Calculated properties

HSE06+D3 run on In2S2Se in R-3m, sheet, 1 layer finished: average distance from each atom to its closest neighbor = 2.596 Å, z_max − z_min of the atomic positions = 6.151 Å, cell length a = 3.844 Å
DFT-PBEsol run on orthorhombic Fe2HfSi2 in Pbcm, No. 57, (010)-oriented surface, d_slab = 13.9 Å (remark: doubtful) finished: average distance from each atom to its closest neighbor = 2.353 Å, distance between the top and bottom atomic planes of the slab = 13.30 Å, minimum distance between any two atoms = 2.208 Å